We ran M11-L on Ca3YPt4 in I4/mmm and found that its DOS within ~0.2 eV of E_F is 0.338 states/eV per atom.
We ran M11-L on Nb1 S5 Te1 W2 in Cm, No. 8 (-1.5% biaxial strain in the (010) plane) and found that its DOS within ~0.2 eV of E_F is 0.339 states/eV per atom.
We ran GGA-PBEsol on Ag1 Bi2 Sb1 in Pmmm, No. 47 and found that its DOS within ~0.2 eV of E_F is 0.451 states/eV per atom.
When Hf2 S6 V1 in R3̄, No. 148 is calculated with vdW-DF2 (remark: doubtful), the DOS within ~0.2 eV of E_F is 0.514 states/eV per atom.
When Mg7 Tl1 in P6̄m2, No. 187 is calculated with r²SCAN, the DOS within ~0.2 eV of E_F is 0.386 states/eV per atom.
When N1 Pt1 Ti2 V1 in P4/mmm, No. 123 (-0.5% biaxial strain in the (110) plane) is calculated with OFR2, the DOS within ~0.2 eV of E_F is 0.607 states/eV per atom, the ΔE vs. the undeformed cell is 0.974 meV atom⁻¹ and the direction-averaged in-plane stress σ_ip (positive for tension) is -2.301 GPa.
We ran AM05 on Co1 Pd2 Pt1 Si5 in P3m1, No. 156 and found that its DOS within ~0.2 eV of E_F is 0.378 states/eV per atom.
We ran HSEsol on InGaAsSb in Pmmn (remark: doubtful) and found that its DOS within ~0.2 eV of E_F is 0.288 states/eV per atom.
When Ge2 Mo1 Zr2 in P4/mbm, No. 127 (+2% biaxial strain in the (100) plane) is calculated with vdW-DF3-opt1 (remark: doubtful: the k-mesh, or the interpolation on it, may be too coarse), the DOS within ~0.2 eV of E_F is 0.336 states/eV per atom.
When Ba1 Ni1 Pb2 in Cmcm, No. 63 is calculated with r²SCAN, the DOS within ~0.2 eV of E_F is 0.649 states/eV per atom, the Hill-averaged shear modulus G_H is 23.70 GPa, the Hill-averaged Young's modulus is 61.44 GPa, the polycrystalline Poisson's ratio ν (Hill average) is 0.296, the longitudinal acoustic velocity (polycrystalline average) is 3.025 km/s and the shear sound speed (polycrystalline) is 1.627 km/s.
We ran GGA-PBEsol on Mo3 Rh1 in Pm3̄n, No. 223 (+1.5% biaxial strain in the (110) plane) and found that its DOS within ~0.2 eV of E_F is 1.303 states/eV per atom, its ΔE vs. the undeformed cell is 8.437 meV atom⁻¹ and its direction-averaged in-plane stress σ_ip (positive for tension) is 5.999 GPa.
We ran r²SCAN+rVV10 on a sheet of HfZrTaS6 and found that its DOS within ~0.2 eV of E_F is 0.333 states/eV per atom.